r2SCAN on r2SCAN+rVV10 geometries predicts that a surface Co atom (bonded to H and 7 Si; 0.6 Å below the adsorbate-free surface's top heavy atom) beside reacted HBr (split into Br (on Co and Si) and H (on Co)) on pristine CoSi2(111) terminated by a complete Si–Co–Si triple layer (surface coverage 0.91 nm⁻²) (remark: other products may be lower) has an initial-state Bader charge of Co (no core hole) of -0.95 e and a final-state Bader charge of Co, including the core-hole charge of -0.70 e.